Simulation summary

Compound, Symmetry, Functional, Remark, Result, lab value
Y3Th, Pm-3m, r²SCAN, doubtful, Hill-averaged Poisson ratio 0.269; aggregate shear-wave velocity VS 1.874 km s⁻¹; elastic-constant Debye temperature TD 194.1 K, -
zinc blende CdS, No. 216, PBEsol+D3(BJ), -, Hill-averaged Poisson ratio 0.387; polycrystalline longitudinal sound velocity 4.242 km s⁻¹; aggregate shear-wave velocity VS 1.820 km s⁻¹; elastic-constant Debye temperature TD 211.2 K, "CdS (P63mc): longitudinal speed of sound = 4.5 km/s (300 K), transverse speed of sound = 1.76 km/s; CdS (hexagonal, P63mc): Poisson's ratio = 0.38 (polycrystal, 293 K); CdS (wurtzite, P63mc): Debye temperature = 215 K (calorimetric, low-temperature limit)"
Ga2 In1 K1, No. 225, PBEsol, -, Hill-averaged Poisson ratio 0.355; polycrystalline longitudinal sound velocity 2.997 km s⁻¹; aggregate shear-wave velocity VS 1.421 km s⁻¹; elastic-constant Debye temperature TD 166.8 K, -
pyrite-type NiAs2, Pa-3, PBEsol, -, Hill-averaged Poisson ratio 0.291; polycrystalline longitudinal sound velocity 5.454 km s⁻¹; aggregate shear-wave velocity VS 2.963 km s⁻¹; elastic-constant Debye temperature TD 394.8 K, -